Simulation summary

| formula | symmetry | theory | total spin magnetic moment with spin-orbit coupling [μB per formula unit] |
|---|---|---|---|
| Sr5Au2Ga | I4/mcm | r2SCAN | 0.26 |
| Ni2IrS4 | Imma | r2SCAN | 0.69 |
| AuSr₅As₂O | #36 | r²SCAN+rVV10 | 0.54 |
| ScHf2Zn | I4/mmm | r2SCAN | 0.20 |
| Y-Ni-Sn compound Y₁₂Ni₆Sn | #204 | r2SCAN | 1.77 |
| Y5In2Bi2 | Cmce | r²SCAN+rVV10 | 0.97 |
| HfCrSi₂ (hafnium chromium silicide) | #55 | r2SCAN | 0.17 |
| V5W3O20 | P-1 | r²SCAN+U | 3.00 |
| Y-Al-Bi compound Y₄AlBi | #216 | r2SCAN | 0.82 |
| Sc-Ir-Al compound Sc₂IrAl₃ | #194 | r2SCAN | 0.12 |
| Pd-Pt-Ag compound Pd₃Pt₆Ag | #164 | r2SCAN | 0.00 |
| Cr-Pt-Ga compound CrPtGa | #8 | r2SCAN | 0.15 |